the reaction O2* → 2 O* on Ir(211) precovered with 9.1 O per nm², 1.09 nm² cell by r²SCAN+rVV10//rev-vdW-DF2 (remark: the same calculation in rev-vdW-DF2 missed its lab check on clean surfaces' barriers; the layer rearranges into a higher form than its reference, and a lower one may exist; the layer has a lower arrangement that the search missed; the search may have missed a lower arrangement of the layer) → energy barrier for the surface reaction from the adsorbed initial state 0.33 eV, reverse barrier height, Eb,rev, from products at infinite separation on the surface 1.68 eV
ordered Hf0.5Zr0.5O2 in Pc, pair made of W on the Hf site and the H interstitial, C1-symmetric defect in the -2 charge state, polar orthorhombic host with alternating hafnium and zirconium (001) planes by HSE06 at r²SCAN's lattice → d(H–W) at the defect 1.715 Å
hydroxylated α-cristobalite SiO2(101) (single silanols, 4.9 OH/nm²), O atom (in C12H14O3Y; bonded to O and C; one of 2 alike) of the adsorbed product of the step O-Y(MeCp)2* + O3 → O-Y(MeCp)(MeCpO3)* (earlier: Y(MeCp)3 binds at O-H and loses MeCp as MeCpH), surface concentration Γ = 0.61 nm⁻² by HSE06 ΔSCF on r²SCAN+rVV10 geometries (remark: not checked against measurements; the product may have lower forms; less sure, as electrons probably drifted into a level that the hole pulls down) → O 1s binding energy shift relative to O bonded to O in gas-phase O3 -2.91 eV
triclinic ordered GeSe0.25S0.75 in P-1, P interstitial, chemically ordered alloy by r²SCAN+rVV10 with HSE06 band edges (remark: a lower state may be missing) → zero-phonon line for electron capture in charge state +1 1.34 eV, relaxation energy E_rel (electron capture, initial charge +1) 1.09 eV
amorphous As2Se3, reaction As-Se + H2 → As-H + H-Se of one molecule with one As-Se bond, at one 2.67 Å bond picked for a low transition state, with the attacked As bonded to 3 Se, and the leaving Se to 2 As at an angle of 108° to the bond by PBE0-D3(BJ) on r²SCAN+rVV10 geometries (remark: the same calculation in r2SCAN+rVV10 missed its lab check on reaction energies; a learned potential made the glass) → ΔEr with respect to the isolated gas molecule and the empty glass host (exothermic if < 0) 0.40 eV
free-standing slab model of the anatase (I41/amd) TiO2 (101) surface containing 6 cation layers, 2×1 cell, bare, doped with 2 N for O and 1 O vacancy per 39 Å² cell, dopants in the middle layers by r²SCAN+rVV10 (remark: not checked against measurements) → nitrogen incorporation energy with uptake of NH3 and release of H2O 2.719 eV per N, absolute change in vacuum-level offset upon doping 0.05 eV
ZrO2(-111) (monoclinic phase, bare surface), etch step *ZrBr + HBr(g) → *ZrBr-Br + H (on 1 O), where Br is shared with Zr (HBr splitting its H-Br bond; once the site has reacted with 1 HBr), cell area 1.33 nm² by rev-vdW-DF2//r²SCAN+rVV10 (remark: not checked against measurements; a barrierless path may exist; a higher saddle may lie on the way; other bonds change too; the product isn't quite the equation's; the saddle covers only a later part of the step; the saddle covers only part of the step) → reverse barrier from an intermediate 0.56 eV
bare θ-TaN(0001), ending in Ta, surface Ta atom (bonded to 3 N and H, and to C of the adsorbate; level with the adsorbate-free surface's top heavy atom; one of 2 alike) beside reacted SiMe3Cl (split into C2H6Si (on Ta), CH3 (on Ta) and Cl (on Ta)), surface concentration Γ = 1.12 nm⁻² by RPBE ΔSCF on r²SCAN+rVV10 geometries (remark: its lab check passed, but had no case like this; the surface is metastable, as it has a lower form; other products may be lower) → binding energy offset of the tantalum 4f7/2 photoemission peak from the substrate's own peak -0.72 eV
hydroxyl-covered wurtzite-type ZnO(0001) bearing 5.6 bridge-bonded OH groups per square nanometer, surface Zn atom (bonded to 3 O, and to Cl of the adsorbate; 1.4 Å below the adsorbate-free surface's top heavy atom; Zn-O 1.95 to 1.97 Å, Zn-adsorbate Cl 2.44 Å) beside intact adsorbed HfCl4, surface concentration Γ = 0.92 nm⁻² by PBEsol ΔSCF on r²SCAN+rVV10 geometries (remark: its lab check passed, but had no case like this; the slab has an unscreened polarization field; the slab's own field lowers the top's lines by roughly 0.2 eV against the substrate's; its calibration, in a metal, may not carry over; a bond of the surface opens) → EB(Zn 2p3/2) (adsorbate-free surface E_vac = 0, calibrated to one experimental line) 1024.76 eV
amorphous In-Ga-Zn-O (In:Ga:Zn = 1:3:6), O atom (bonded to 1 Ga and 3 Zn at 1.82 to 2.04 Å), pristine, quenched model 6 by HSE06 on r²SCAN geometries (remark: such values missed their lab check; a learned potential made the glass) → nuclear quadrupole coupling constant C_Q of ¹⁷O -3.21 MHz
wurtzite ZnO doped with 8.33% Be on the cation sites, (0001) film, εxx = εyy = +3%, single SQS cell (Zn44Be4O48), single ferroelectric domain by PBEsol (remark: the same calculation in r2SCAN+rVV10 missed its lab check) → effective piezoelectric coefficient d33,f of a clamped film along the film normal 9.80 pm/V
rhombohedral LaAlO3 in R-3c, N on O's site next to Si on Al's site, charge +4, C1 symmetry, local vibrational mode: the highest of 5 found about its light atoms by PBEsol at r²SCAN's lattice (remark: its lab check passed, but had no case like this) → harmonic wavenumber ν̃ 1015 1/cm
fragmentation of surface-bound AlH(CH3)2 into surface-bound AlH(CH3) and CH3 on Al3Sc(111) with Al/Sc termination and a pre-existing Sc adlayer of 10.3 atoms nm⁻², A = 1.16 nm² by rev-vdW-DF2 (remark: the program warned about an electronic state; further bonds break past the saddle) → dTS(Al-C), breaking bond 2.61 Å, absolute value of the transition-state imaginary frequency, frozen slab 153 1/cm, net charge on the adsorbate at the saddle point (Bader partitioning) -1.93 e, ZPVE correction to the forward barrier height -0.08 eV
cubic tantalum monocarbide in Fm-3m, Mg solute, chemical potentials bounded by the elemental phases or spontaneous vacancy formation, competing compounds not considered by PBEsol on r²SCAN geometries (remark: not checked against measurements) → equilibrium activation energy for diffusion by the interstitial mechanism, relative to its most stable site (Ta-rich limit) 10.98 eV, equilibrium activation energy for diffusion by the interstitial mechanism, relative to its most stable site (C-rich limit) 11.40 eV
hydroxylated monoclinic HfO2(001), with 7.6 bridging OH per nm², band of the bend of OH bonded to two Hf (the 2nd highest in wavenumber of 4 such; one mode per cell) at the reacting site after the step O-H* + HfCl4 → O-HfCl3* + HCl, 1.1 nm² cell by PBEsol (remark: not checked against measurements; the product may have lower forms) → IR intensity per cell with the field normal to the surface 0.7 km/mol
cubic nickel in Fm-3m, vacancy-trapped phosphorus, FM, P coordinated by 12 Ni by RPBE (remark: rough, from a coarse k-mesh) → relaxation volume -1.8 Å³
orthorhombic iridium monosilicide in Pnma, diffusion of interstitial Be, cell setting with b < a < c by PBEsol on r²SCAN geometries (remark: not checked against measurements) → 3D migration barrier 1.65 eV, transition-state solution energy of Be, highest saddle, vs. elemental bulk Be 1.63 eV
wurtzite AlN with Si on 8.33% of the cation sites and C on 8.33% of the anion sites, zero external stress, single Al44Si4C4N44 SQS cell, lowest-lying free (unconstrained) switching path found, 48-f.u. cell by r²SCAN+rVV10 → cell volume per cation at the saddle point 21.18 Å³, c/a ratio in the transition-state geometry 1.624, calculated VBM–CBM gap (at the transition state) 3.88 eV
amorphous In-Zn oxide (In:Zn = 1:1), O atom (neighbours In at 2.15 Å (which has 6 O), In at 2.15 Å (5 O), Zn at 2.19 Å (4 O), In at 2.20 Å (5 O)), defect-free, quenched sample 6, 1 eV broadening, energy scale calibrated to ZnO's measured peak by r²SCAN with half a core hole (remark: not checked against measurements; a learned potential made the glass) → oxygen K-edge photoabsorption cross section at peak 1 of 4 0.75 Mb, σ_peak (O K-edge, 2nd of 4 peaks) 0.80 Mb, photoabsorption cross-section σ at the 3rd of 4 O K-edge peaks 1.07 Mb, photoabsorption cross-section σ at O K-edge peak 4 of 4 0.36 Mb
alpha-aluminium oxide in R-3c, pair made of C on the O site and N on the O site, charge 0, C1 symmetry, local vibrational mode: the only one by RPBE at r²SCAN's lattice (remark: its lab check passed, but had no case like this) → harmonic wavenumber ν̃ 954 1/cm
amorphous In-Ga-Zn-O (In:Ga:Zn = 3:2:1), In atom (bonded to 6 O; 3.65 Å from the defect) at an O vacancy holding one H (charge +1; as H on metal; the missing O was bonded to 1 In, 1 Ga and 1 Zn; nearest metals Ga at 1.7 Å, In at 2.0 Å, Zn at 3.2 Å, Ga at 3.2 Å and In at 3.7 Å) by LAK on r²SCAN geometries (remark: such values missed their lab check, which had only other elements; a learned potential made the glass; includes a lasting rearrangement of the glass) → ¹¹⁵In quadrupole coupling C_Q (eQV_zz/h) 146 MHz
amorphous In-Ga-Zn oxide (In:Ga:Zn = 1:2:1), O atom (bonded to 3 Ga and 1 Zn at 1.87 to 2.28 Å), defect-free, quenched sample 7 by r2SCAN (remark: such values missed their lab check; a learned potential made the glass) → nuclear quadrupole coupling constant C_Q of ¹⁷O 3.18 MHz, electric field gradient asymmetry parameter 0.55
cubic zirconium monocarbide in Fm-3m, Mn interstitial by r2SCAN (remark: not checked against measurements) → dissolution energy of Mn, referenced to bulk Mn 5.63 eV
cubic indium(III) arsenide in F-43m, H on the As site, charge state 0, off-center H resembling a vacancy-interstitial pair, defect density 1e20 cm⁻³ by r²SCAN + T-matrix and Boltzmann transport (remark: this method missed its lab check; the host's gap nearly or wholly closes in this functional) → lattice contribution to the thermal conductivity at 200 K 13.1 W m⁻¹ K⁻¹, lattice contribution to the thermal conductivity at 400 K 7.92 W m⁻¹ K⁻¹, lattice contribution to the thermal conductivity at 600 K 5.72 W m⁻¹ K⁻¹